DFT results

orthorhombic Sr4SiGeO8 (F222, #22); PBEsol+D3(BJ) (remark: doubtful: it includes the strain energy of another functional's geometry); energy of mixing from Sr2GeO4 and Sr2SiO4 in the Fddd structure: 4.654 meV/atom
rhombohedral Co3VZr2 (R-3m, #166), neutral v_V, 24-atom supercell; HSE06; density of states within about 0.4 eV of the Fermi level: 0.569 states/eV per atom
monoclinic PtSnTiS6 (Cm, #8), 2D slab, 2-layer; LDA; calculated smallest direct gap: 0.816 eV
Y4PdZn2Al (R-3m), (10-10) surface, 4.3 Å film; HSE06; work function: 3.13 eV
tetragonal Hg3SnS4 (I-42m, #121); r2SCAN; electron effective mass: 0.31 m_e
monoclinic Cu2Ag3La2 (C2/m, #12), Au_Ag (11-fold site), site fraction 1/12; r2SCAN; density of states within about 0.4 eV of the Fermi level: 0.589 states/eV per atom
monoclinic Hf3Se4 (C2/m, #12); PBEsol; formation energy: -1.23 eV/atom
rhombohedral SnTiZrS6 (R3, #146), 2D slab, 2-layer; rVV10 (remark: doubtful: the cells may differ in a second way, such as a distortion that only some of them made, so their differences needn't come from the stated change); electron affinity: 6.09 eV
cubic Fe4MnW (F-43m, #216), Bi_W, site fraction 1/4; PBEsol; density of states within about 0.4 eV of the Fermi level: 1.073 states/eV per atom; spin polarisation near the Fermi level: -15.83 %; net spin moment of the cell: 38.66 μB; largest spin moment on one atom: 3.050 μB
monoclinic Zr2Mg (C2/m, #12), (10-11) slab, slab thickness = 5.5 Å; LDA; density of states within about 0.2 eV of the Fermi level: 1.013 states/eV per atom
orthorhombic Ta2Nb5TiC6 (Amm2, #38); r2SCAN; density of states within about 0.4 eV of the Fermi level: 0.423 states/eV per atom; energy of mixing from Ti3TaC3 and Nb3TaC3 in the Cmcm structure: -7.503 meV/atom
tetragonal Ni6PdAgLa4As8 (I-42m, #121); r2SCAN; volume: 17.9 Å³/atom